First-principles data

r²SCAN gives the 197Au Mössbauer spectrum of Ca2Pd3AuSb4 [P-4m2] a quadrupolar splitting for Au of -0.40 mm/s, an EFG tensor eigenvalue V_zz for Au of -3.73 ×10²¹ V/m² and an asymmetry parameter of the electric field gradient at Au of 0.00.

r²SCAN+rVV10 gives the 193Ir Mössbauer spectrum of InIrSe3 [C2/m] a quadrupolar splitting for Ir of -1.97 mm/s, an EFG tensor eigenvalue V_zz for Ir of -11.9 ×10²¹ V/m² and an asymmetry parameter of the electric field gradient at Ir of 0.67.

r²SCAN gives the 197Au Mössbauer spectrum of Au2RhLa [C2/c] a quadrupolar splitting for Au of -2.92 mm/s, an EFG tensor eigenvalue V_zz for Au of -26.9 ×10²¹ V/m² and an asymmetry parameter of the electric field gradient at Au of 0.38.

r²SCAN+rVV10 predicts that the 197Au Mössbauer spectrum of Cs2AuF [Pnma] has a quadrupolar splitting for Au of -0.29 mm/s, an EFG tensor eigenvalue V_zz for Au of -2.65 ×10²¹ V/m² and an asymmetry parameter of the electric field gradient at Au of 0.49.

r²SCAN gives the 197Au Mössbauer spectrum of GaInAuCa [Cmc21] a quadrupolar splitting for Au of -0.90 mm/s, an EFG tensor eigenvalue V_zz for Au of -8.29 ×10²¹ V/m² and an asymmetry parameter of the electric field gradient at Au of 0.36.

r²SCAN gives the 193Ir Mössbauer spectrum of La3IrSn2 [Pnma] a quadrupolar splitting for Ir of 8.08 mm/s, an EFG tensor eigenvalue V_zz for Ir of 52.0 ×10²¹ V/m² and an asymmetry parameter of the electric field gradient at Ir of 0.23.

r²SCAN gives the 197Au Mössbauer spectrum of AuPt2Fe [R-3m] a quadrupolar splitting for Au of 0.50 mm/s, an EFG tensor eigenvalue V_zz for Au of 4.71 ×10²¹ V/m² and an asymmetry parameter of the electric field gradient at Au of 0.00.

r²SCAN gives the 197Au Mössbauer spectrum of AuCuNi2N [P4/mmm] a quadrupolar splitting for Au of -0.85 mm/s, an EFG tensor eigenvalue V_zz for Au of -8.06 ×10²¹ V/m² and an asymmetry parameter of the electric field gradient at Au of 0.00.

r²SCAN gives the 197Au Mössbauer spectrum of Al3AuRhNiZr3 [P-6] a quadrupolar splitting for Au of 2.27 mm/s, an EFG tensor eigenvalue V_zz for Au of 21.4 ×10²¹ V/m² and an asymmetry parameter of the electric field gradient at Au of 0.00.

r²SCAN predicts that the 197Au Mössbauer spectrum of InAu2Mg8 [Imm2] has a quadrupolar splitting for Au of 0.79 mm/s, an EFG tensor eigenvalue V_zz for Au of 7.37 ×10²¹ V/m² and an asymmetry parameter of the electric field gradient at Au of 0.30.

r²SCAN gives the 197Au Mössbauer spectrum of Zn7Au2Sc3 [R-3m] a quadrupolar splitting for Au of -0.57 mm/s, an EFG tensor eigenvalue V_zz for Au of -5.41 ×10²¹ V/m² and an asymmetry parameter of the electric field gradient at Au of 0.00.

r²SCAN predicts that the 197Au Mössbauer spectrum of GaAuCa [P-6m2] has a quadrupolar splitting for Au of 4.19 mm/s, an EFG tensor eigenvalue V_zz for Au of 39.5 ×10²¹ V/m² and an asymmetry parameter of the electric field gradient at Au of 0.00.

r²SCAN+rVV10 gives the 197Au Mössbauer spectrum of BiAuBa [P63/mmc] a quadrupolar splitting for Au of 3.50 mm/s, an EFG tensor eigenvalue V_zz for Au of 33.0 ×10²¹ V/m² and an asymmetry parameter of the electric field gradient at Au of 0.00.

r²SCAN gives the 197Au Mössbauer spectrum of AuAg2Ge [C2/c] a quadrupolar splitting for Au of 1.67 mm/s, an EFG tensor eigenvalue V_zz for Au of 15.7 ×10²¹ V/m² and an asymmetry parameter of the electric field gradient at Au of 0.01.

r²SCAN predicts that the 197Au Mössbauer spectrum of La2Au3Al6 [P-62m] has a quadrupolar splitting for Au of -0.56 mm/s, an EFG tensor eigenvalue V_zz for Au of -5.26 ×10²¹ V/m² and an asymmetry parameter of the electric field gradient at Au of 0.03.

r²SCAN gives the 193Ir Mössbauer spectrum of IrLi6KO6 [R-3m] a quadrupolar splitting for Ir of 4.46 mm/s, an EFG tensor eigenvalue V_zz for Ir of 28.9 ×10²¹ V/m² and an asymmetry parameter of the electric field gradient at Ir of 0.02.

r²SCAN gives the 193Ir Mössbauer spectrum of SnZn2Ir4Hf [P4/mmm] a quadrupolar splitting for Ir of 2.38 mm/s, an EFG tensor eigenvalue V_zz for Ir of 15.4 ×10²¹ V/m² and an asymmetry parameter of the electric field gradient at Ir of 0.13.

r²SCAN gives the 197Au Mössbauer spectrum of Au4Cu2La [I4/mmm] a quadrupolar splitting for Au of 2.04 mm/s, an EFG tensor eigenvalue V_zz for Au of 18.9 ×10²¹ V/m² and an asymmetry parameter of the electric field gradient at Au of 0.33.

r²SCAN gives the 197Au Mössbauer spectrum of Au2RhMg3Y3 [P-62m] a quadrupolar splitting for Au of 0.76 mm/s, an EFG tensor eigenvalue V_zz for Au of 7.18 ×10²¹ V/m² and an asymmetry parameter of the electric field gradient at Au of 0.00.

r²SCAN predicts that the 197Au Mössbauer spectrum of Al3Au2PtZr3 [P-62m] has a quadrupolar splitting for Au of -1.55 mm/s, an EFG tensor eigenvalue V_zz for Au of -14.6 ×10²¹ V/m² and an asymmetry parameter of the electric field gradient at Au of 0.00.

r²SCAN predicts that the 193Ir Mössbauer spectrum of Pd3Ir2Ti4 [C2/m] has a quadrupolar splitting for Ir of -1.63 mm/s, an EFG tensor eigenvalue V_zz for Ir of -9.92 ×10²¹ V/m² and an asymmetry parameter of the electric field gradient at Ir of 0.64.

r²SCAN predicts that the 197Au Mössbauer spectrum of AuTi2Zr [P42/mmc] has a quadrupolar splitting for Au of -0.34 mm/s, an EFG tensor eigenvalue V_zz for Au of -3.09 ×10²¹ V/m² and an asymmetry parameter of the electric field gradient at Au of 0.39.

r²SCAN gives the 197Au Mössbauer spectrum of AuPd5Zr6 [C2/m] a quadrupolar splitting for Au of -1.24 mm/s, an EFG tensor eigenvalue V_zz for Au of -11.5 ×10²¹ V/m² and an asymmetry parameter of the electric field gradient at Au of 0.27.

r²SCAN gives the 193Ir Mössbauer spectrum of Ti6Co5Ir [Immm] a quadrupolar splitting for Ir of -0.51 mm/s, an EFG tensor eigenvalue V_zz for Ir of -3.07 ×10²¹ V/m² and an asymmetry parameter of the electric field gradient at Ir of 0.71.

r²SCAN predicts that the 193Ir Mössbauer spectrum of IrCaGe2 [Cmcm] has a quadrupolar splitting for Ir of -1.70 mm/s, an EFG tensor eigenvalue V_zz for Ir of -10.5 ×10²¹ V/m² and an asymmetry parameter of the electric field gradient at Ir of 0.52.

r²SCAN+rVV10 predicts that the 193Ir Mössbauer spectrum of La4IrPtSe2 [P2/m] has a quadrupolar splitting for Ir of -1.54 mm/s, an EFG tensor eigenvalue V_zz for Ir of -9.53 ×10²¹ V/m² and an asymmetry parameter of the electric field gradient at Ir of 0.56.

r²SCAN predicts that the 193Ir Mössbauer spectrum of AlIr2Co2Hf2Mg [P-4m2] has a quadrupolar splitting for Ir of 0.86 mm/s, an EFG tensor eigenvalue V_zz for Ir of 5.12 ×10²¹ V/m² and an asymmetry parameter of the electric field gradient at Ir of 0.72.

r²SCAN+rVV10 gives the 197Au Mössbauer spectrum of Bi4AuRh [P4/mmm] a quadrupolar splitting for Au of -0.20 mm/s, an EFG tensor eigenvalue V_zz for Au of -1.85 ×10²¹ V/m² and an asymmetry parameter of the electric field gradient at Au of 0.00.

r²SCAN predicts that the 197Au Mössbauer spectrum of Au4Pd4Sc [I4/mmm] has a quadrupolar splitting for Au of -1.18 mm/s, an EFG tensor eigenvalue V_zz for Au of -11.1 ×10²¹ V/m² and an asymmetry parameter of the electric field gradient at Au of 0.12.

r²SCAN+rVV10 predicts that the 197Au Mössbauer spectrum of AuRb4Br7 [C2/m] has a quadrupolar splitting for Au of -2.74 mm/s, an EFG tensor eigenvalue V_zz for Au of -25.7 ×10²¹ V/m² and an asymmetry parameter of the electric field gradient at Au of 0.15.

r²SCAN predicts that the 193Ir Mössbauer spectrum of Au2IrLa5 [Pbam] has a quadrupolar splitting for Ir of -1.44 mm/s, an EFG tensor eigenvalue V_zz for Ir of -9.32 ×10²¹ V/m² and an asymmetry parameter of the electric field gradient at Ir of 0.17.

r²SCAN gives the 197Au Mössbauer spectrum of ErAu3Al7 [R-3c] a quadrupolar splitting for Au of -0.71 mm/s, an EFG tensor eigenvalue V_zz for Au of -6.00 ×10²¹ V/m² and an asymmetry parameter of the electric field gradient at Au of 0.84.